transition-state theory on optB88-vdW//r2SCAN+rVV10 predicts that the reaction [C2H3O2]* + HfI4 → I* + [C2H3O2]HfI3 at a full inhibitor layer of acetic acid (bound by AcOH + OH* → C2H3O2* + H2O; 3.4 per nm²) on a-SiO2 slab with 4.1 surface OH per nm² (10 Pa gas pressure, 1.45 nm² cell) (remark: not checked against measurements; one patch of a glass that a learned potential made; the slab has a lower form; with estimated vibrations) has a lg(r_net / s⁻¹) per site, competing pathways excluded, T = 150 °C of -8.9, a lg(r_net / s⁻¹) per site, competing pathways excluded, T = 250 °C of -5.0 and a lg(r_net / s⁻¹) per site, competing pathways excluded, T = 350 °C of -4.0.

transition-state theory on rev-vdW-DF2//r2SCAN+rVV10 predicts that the reaction Ru(EtCp)(dmpd) → C14H19Ru* + H* (by C-H scission; Ru(EtCp)(dmpd) = (2,4-dimethylpentadienyl)(ethylcyclopentadienyl)ruthenium) at a full inhibitor layer of bis(dimethylamino)dimethylsilane (bound by SiMe2(NMe2)2 → SiC6H17N2* + ½ H2; 1.9 per nm²) on bare Ru(0001) (1.57 nm² cell, gas at 10 Pa) (remark: not checked against measurements; an unconfirmed saddle; assumes that the H is carried off; the inhibitors move aside, over an unknown barrier; with estimated vibrations) has a lg(r_net / s⁻¹) per site, competing pathways excluded, T = 150 °C of -5.0, a lg(r_net / s⁻¹) per site, competing pathways excluded, T = 250 °C of -4.2 and a lg(r_net / s⁻¹) per site, competing pathways excluded, T = 350 °C of -3.7.

transition-state theory on r2SCAN+rVV10 gives the reaction O-H* + HfCp2Cl2 → O-Hf(C5H5)Cl2* + CpH (HfCp2Cl2 = dichlorobis(cyclopentadienyl)hafnium) at a full inhibitor layer of bis(dimethylamino)dimethylsilane (bound by SiMe2(NMe2)2 + H* → SiC4H12N* + C2H7N; 1.7 per nm²) on a-HfO2 slab with 6.7 surface OH per nm² (10 Pa gas pressure, 1.19 nm² cell) (remark: not checked against measurements; from a constrained structure, not a true saddle; includes a rearrangement of the surface; one patch of a glass that a learned potential made; with estimated vibrations) a lg(r_net / s⁻¹) per site, competing pathways excluded, T = 150 °C of -24.6, a lg(r_net / s⁻¹) per site, competing pathways excluded, T = 250 °C of -20.4 and a lg(r_net / s⁻¹) per site, competing pathways excluded, T = 350 °C of -17.4.

transition-state theory on rev-vdW-DF2//r2SCAN+rVV10 predicts that the reaction [C2F3O2]* + MoO2Cl2 → Cl* + [C2F3O2]MoO2Cl at a full inhibitor layer of CF3COOH (bound by CF3COOH + NH2* → C2O2F3* + NH3; 3.4 per nm²) on amorphous Si3N4 with surface densities of 4.3 NH2 and 4.3 NH per nm² (10 Pa gas pressure, 1.16 nm² cell) (remark: not checked against measurements; its edge-sharing tetrahedra may be unusually reactive; one patch of a glass that a learned potential made; the slab has a lower form; with estimated vibrations) has a lg(r_net / s⁻¹) per site, competing pathways excluded, T = 250 °C of -14.9, a lg(r_net / s⁻¹) per site, competing pathways excluded, T = 400 °C of -11.7 and a lg(r_net / s⁻¹) per site, competing pathways excluded, T = 550 °C of -9.7.

transition-state theory on r2SCAN+rVV10 predicts that the reaction O-H* + MoO2Cl2 → O-MoO2Cl* + HCl at a full inhibitor layer of (diethylamino)trimethylsilane (bound by SiMe3(NEt2) + H* → SiC3H9* + C4H11N; 2.7 per nm²) on a-Al2O3 slab with 7.2 surface OH per nm² (10 Pa gas pressure, 1.11 nm² cell) (remark: not checked against measurements; one patch of a glass that a learned potential made; the slab has a lower form; with estimated vibrations) has a lg(r_net / s⁻¹) per site, competing pathways excluded, T = 250 °C of -2.0, a lg(r_net / s⁻¹) per site, competing pathways excluded, T = 400 °C of -1.8 and a lg(r_net / s⁻¹) per site, competing pathways excluded, T = 550 °C of -1.7.

transition-state theory on optB88-vdW//r2SCAN+rVV10 gives the reaction SiMe3(NEt2) → SiMe3* + NEt2* (SiMe3(NEt2) = (diethylamino)trimethylsilane) on clean tungsten (110) surface (10 Pa gas pressure, 1.13 nm² cell) (remark: r2SCAN+rVV10 missed its lab check on sticking probabilities; with estimated vibrations) a lg(r_net / s⁻¹) per site, competing pathways excluded, T = 150 °C of -3.3, a lg(r_net / s⁻¹) per site, competing pathways excluded, T = 250 °C of -3.5, a lg(r_net / s⁻¹) per site, competing pathways excluded, T = 350 °C of -3.7 and a lg(r_net / s⁻¹) per site, competing pathways excluded, T = 450 °C of -3.7.

transition-state theory on optB88-vdW//r2SCAN+rVV10 gives the reaction C5H7O2* + H2O → Hacac + OH* at a full inhibitor layer of acetylacetone (enol) (bound by Hacac + OH* → C5H7O2* + H2O; 2.0 per nm²) on a-TiO2 slab with 4.1 surface OH per nm² (10 Pa gas pressure, 1.46 nm² cell) (remark: r2SCAN+rVV10 missed its lab check on layers' densities and losses; one patch of a glass that a learned potential made; the loss may only thin the layer) a lg(r_net / s⁻¹) per site, competing pathways excluded, T = 150 °C of -3.0, a lg(r_net / s⁻¹) per site, competing pathways excluded, T = 250 °C of -1.1, a lg(r_net / s⁻¹) per site, competing pathways excluded, T = 350 °C of 0.0 and a lg(r_net / s⁻¹) per site, competing pathways excluded, T = 450 °C of 0.4.

transition-state theory on r2SCAN+rVV10 predicts that the reaction RuO4 → RuO3* + O* at a full inhibitor layer of diethyl sulfide (bound by Et2S → C4H9S* + ½ H2; 2.7 per nm²) on bare Cu(111) (1.48 nm² cell, gas at 10 Pa) (remark: not checked against measurements; from a constrained structure, not a true saddle; the inhibitors move aside, over an unknown barrier; the product can fall back, so it assumes a further step that takes 1 s; with estimated vibrations) has a lg(r_net / s⁻¹) per site, competing pathways excluded, T = 150 °C of -4.6, a lg(r_net / s⁻¹) per site, competing pathways excluded, T = 250 °C of -3.6 and a lg(r_net / s⁻¹) per site, competing pathways excluded, T = 350 °C of -2.9.

transition-state theory on rev-vdW-DF2//r2SCAN+rVV10 gives the reaction Hacac → C5H7O2* + H* (by C-H scission, with the H going to the surface's N; Hacac = acetylacetone (enol)) on bare TiN(100) surface (10 Pa gas pressure, 1.16 nm² cell) (remark: this method missed its lab check on sticking probabilities; the product can fall back, so it assumes a further step that takes 1 s; with estimated vibrations) a lg(r_net / s⁻¹) per site, competing pathways excluded, T = 150 °C of -8.2, a lg(r_net / s⁻¹) per site, competing pathways excluded, T = 250 °C of -6.6, a lg(r_net / s⁻¹) per site, competing pathways excluded, T = 350 °C of -7.4 and a lg(r_net / s⁻¹) per site, competing pathways excluded, T = 450 °C of -8.3.